First-principles data

tantalum disilicide (space group P6_222), Co_Ta defect by DFT (PBEsol) (remark: it's magnetic in only some functionals) => local magnetic moment of the Co defect atom along the cell's 0.00 μB
zirconium disilicide (space group Cmcm), Co_Si defect, Wyckoff 4c site of Si, shortest interatomic distance 2.39 Å (to Si) by RPBE (remark: it's magnetic in only some functionals) => local magnetic moment of the Co defect atom along the cell's 0.62 μB
RhAl (space group Pm-3m), Co on Al's site by DFT (PBEsol) => local magnetic moment of the Co defect atom along the cell's 1.72 μB
rhodium (space group Fm-3m), Co_Rh defect by DFT (PBEsol) => local magnetic moment of the Co defect atom along the cell's 1.59 μB
Mo3Al (space group Pm-3n), Co_Mo defect by DFT (PBEsol) (remark: it's magnetic in only some functionals) => local magnetic moment of the Co defect atom along the cell's 0.00 μB
CuAl (space group C2/m), Co on Al's site, the 2d Al site, cell with β = 125° by DFT (PBEsol) (remark: it's magnetic in only some functionals) => local magnetic moment of the Co defect atom along the cell's 0.00 μB
vanadium disilicide (space group P6_222), Co_Si defect by DFT (PBEsol) (remark: it's magnetic in only some functionals) => local magnetic moment of the Co defect atom along the cell's 0.00 μB
niobium trialuminide (space group I4/mmm), Co_Al defect, 4d Wyckoff site of Al, TiAl3 structure type, Pearson symbol tI8 by DFT (PBEsol) => local magnetic moment of the Co defect atom along the cell's 0.84 μB
silver (space group Fm-3m), Co_Ag defect by RPBE => local magnetic moment of the Co defect atom along the cell's 1.96 μB
titanium monosilicide (space group Pnma), Co_Ti defect by RPBE (remark: it's magnetic in only some functionals) => local magnetic moment of the Co defect atom along the cell's 0.00 μB
niobium disilicide (space group P6_222), Co_Si defect by RPBE => local magnetic moment of the Co defect atom along the cell's 1.12 μB